{"compound": "C8H17ClF2N3O2P", "space_group": "P-1", "method": "HSE06", "calculated band gap Eg [eV]": 5.34}
{"compound": "C3H5ClCu2N4S", "space_group": "C2/c", "method": "HSE06", "calculated band gap Eg [eV]": 3.73}
{"compound": "Cu2Mn(AsO4)2", "space_group": "P-1", "method": "HSE06", "calculated band gap Eg [eV]": 2.76}
{"compound": "BaSc2Pd9", "space_group": "R-3m", "method": "r2SCAN", "calculated band gap Eg [eV]": 0.00}
{"compound": "Y5HfSb6", "space_group": "C2/m", "method": "r²SCAN+rVV10", "calculated band gap Eg [eV]": 0.00}
{"compound": "KHgRuCl6", "space_group": "P312", "method": "HSE06", "calculated band gap Eg [eV]": 1.86}
{"compound": "CsAlGeO4", "space_group": "Imm2", "method": "HSE06", "calculated band gap Eg [eV]": 5.65}
{"compound": "Cs3Na2CeBr9", "space_group": "P-3m1", "method": "HSE06", "calculated band gap Eg [eV]": 1.40}